HSEsol gives KNaLiVSe4 in I-4 a calculated bandgap energy of 1.85 eV.
AM05 predicts that Cs2Rb2Au2HCl in P2/m (remark: doubtful: it includes the strain energy of another functional's geometry) has a mixing enthalpy with respect to P2/m Cs4Au2HCl and P2/m Rb4Au2HCl of 2.891 meV per atom.
SevenNet-l3i5 (machine-learned potential) gives CdZn4Se2Te3 in R3m an E_f of -0.55 eV atom⁻¹.
HSE06+BSE predicts that AlB2N3 in Cm (at 2.5 GPa) has a binding energy of the lowest zero-momentum exciton of 0.369 eV, a first bright exciton energy EX of 4.224 eV and a n(589 nm) with excitonic effects of 2.304.
rev-vdW-DF2 predicts that Y2HfN3 in I4/mmm has an E_f of -1.95 eV atom⁻¹.
DFT-r2SCAN gives PtRh2 in P-3m1 a bulk resistivity × MFP, basal plane of 3.537 10⁻¹⁶ Ω m² and a ρλ along the c-axis of 4.260 10⁻¹⁶ Ω m².
G0W0+BSE gives Rb2ZnCl4 in I4/mmm a binding energy of the lowest zero-momentum exciton of 1.120 eV, a first bright exciton energy EX of 5.589 eV and a n(589 nm) with excitonic effects of 1.696.
DFT (LDA) gives Sc2Se in P63mc an E_f of -1.07 eV atom⁻¹.